Simulation summary

Er_Si in 3C-silicon carbide [F-43m] (charge -1, defect conc. 1E20 cm-3, w/o free-carrier scattering) was studied in r2SCAN + T-matrix and Boltzmann transport (remark: this method missed its lab check on dopants that give free carriers; the defect's scattering is probably a little low), where its lattice thermal conductivity at 300 K (free paths limited by boundaries to 20 nm) equals 30.3 W/(m K), its lattice thermal conductivity at 300 K (free paths limited by boundaries to 100 nm) equals 65.5 W/(m K) and its lattice thermal conductivity at 300 K (free paths limited by boundaries to 1000 nm) equals 98.1 W/(m K).

Within transition-state theory on optB88-vdW//r2SCAN+rVV10, the reaction HfCl4 → HfCl3* + Cl* at a full inhibitor layer of CF3COOH (bound by CF3COOH → C2OF3* + O* + ½ H2; 3.4 per nm²) on bare W(110) (1.48 nm² cell, gas at 10 Pa) (remark: not checked against measurements; from a constrained structure, not a true saddle; with estimated vibrations) is found to have a Arrhenius activation energy of the reaction from the adsorbed state (250 °C) of 0.10 eV, a log10 of the rate constant of the reaction from the adsorbed state in s⁻¹ (250 °C) of 12.1, a log10 of the reverse rate constant in s⁻¹ (250 °C) of 8.3 and a log10 of the forward rate per site in s⁻¹, ignoring the reverse reaction (250 °C) of 4.1.

single Sr adatom on a free-standing pristine 1H-MoSe2 monolayer was studied in rev-vdW-DF2 on r2SCAN+rVV10 geometries (remark: not checked against measurements; assumes that the spin changes freely), where its barrier to pass through the sheet from where it lands equals 5.11 eV.

Within RPBE + transition-state theory with a kT/h prefactor, a Si dangling bond (three Si back-bonds) near the interface of SiO2 on Si0.75Ge0.25(001) coherently strained to Si (0.8 Å into the Si0.75Ge0.25 from interface 2, total charge 0, reaction: Si-H → bare Si + H on a nearby anion) (remark: one path at one site in one model; the same calculation in HSE06 missed its lab check) is found to have a log10 of the zero-point-corrected forward rate per second (at 125 °C) of -20.1 and a log10 of the zero-point-corrected forward rate per second (at 400 °C) of -6.4.

Within HSE06, Re_Si in α-quartz silica (M_tot = 1 μ_B at q = +2, M_tot = 2 μ_B at q = +1) (remark: such values missed their lab check) is found to have an emission width at 0 K (electron capture at charge +2) of 0.64 eV.

Within LAK on r2SCAN geometries, SiGe (F-43m) with Sb replacing 1.56% of the Ge atoms (3.7×10²⁰ cm⁻³) (long-range-ordered alloy, regularly spaced neutral dopants, constrained to the pristine r2SCAN cell, no SO coupling) (remark: the same calculation in HSE06 missed its lab check) is found to have a Fermi level above the valence band edge of 1.240 eV, an optical effective mass of the electrons of 0.339 m_e and a unscreened plasma energy of 1.22 eV.

The reaction MoO2Cl2 → MoO2Cl* + Cl* at a full inhibitor layer of aniline (bound by aniline + OH* → C6H6N* + H2O; 4.2 per nm²) on amorphous HfO2 with 6.7×10¹⁴ OH/cm² (slab cell with a surface area of 1.19 nm²) was studied in r2SCAN+rVV10 (remark: an unconfirmed saddle; one patch of a glass that a learned potential made), where its reacting Mo-O distance at the transition state equals 2.61 Å, its reacting Cl-Hf distance at the transition state equals 2.71 Å, its reacting Mo-Cl distance at the transition state equals 2.52 Å and its reacting O-Hf distance at the transition state equals 2.26 Å.

Si diffusing by the vacancy mechanism in molybdenum mononitride (MoN) [Pnma] (on the Mo site, paired with a V_Mo, axes b < c < a, rich limits from the pure elements or spontaneous vacancy formation, competing phases ignored) was studied in PBEsol on r2SCAN geometries (remark: the same calculation in r2SCAN missed its lab check; the perfect host can distort, which makes this less sure; a structure wasn't relaxed in its final electronic state; may not be converged with the cell's size; diffusion in real samples may be far faster), where its activation energy of diffusion with equilibrium vacancies (Mo-rich) equals 3.43 eV and its activation energy of diffusion with equilibrium vacancies (N-rich) equals 2.36 eV.

Within r2SCAN+rVV10, HfF4 on (2×1) Si0.5Ge0.5(100) with the dimer dangling bonds saturated by hydrogen, one H per dimer atom (non-dissociative adsorption, θ = 0.82 nm⁻²) (remark: one random arrangement of the alloy) is found to have a deformation energy of the surface of 0.02 eV, a deformation energy of the adsorbate of 0.08 eV, an interaction energy of the deformed adsorbate and surface of -0.72 eV, a nonlocal dispersion term of the adsorption energy of -0.26 eV, a zero-point energy change on adsorption of 0.01 eV and a highest harmonic wavenumber of the adsorbate of 663 cm-1.

Within HSE06 on r2SCAN+rVV10 geometries, monoclinic P21/c HfO2 doped with 25% Sn on the cation sites (zero stress, one Hf24Sn8O64 special quasirandom structure (SQS)) (remark: not checked against measurements) is found to have an energy relative to the polar Pca21 phase of -63.9 meV per formula unit.

Within r2SCAN, As-site O at the 90° Ga-core Shockley partial in gallium arsenide (GaAs) [F-43m] (Burgers vector 1/6⟨112⟩, line along ⟨110⟩, glide plane (111), core structure: glide set, with the double-period reconstruction, one defect per 16.0 Å of line) (remark: this method missed its lab check in Si) is found to have a binding energy to the dislocation (positive if they attract, charge 0) of 0.95 eV.

As_O in wurtzite zinc oxide [P6_3mc] (uncharged defect with 1 unpaired spin, mean over directions) was studied in r2SCAN + T-matrix and Boltzmann transport (remark: this method missed its lab check; leaves out scattering by the defect's spin or reorientation), where its threshold defect concentration (lowering the lattice thermal conductivity at 300 K by 10%) equals 5.6e+18 cm⁻³ and its threshold defect concentration (lowering the lattice thermal conductivity at 300 K by 50%) equals 1e+20 cm⁻³.